First-principles data

formula	symmetry	method	computed band gap [eV]
Zr2AgIn	P4/mmm	DFT (PBEsol)	0.0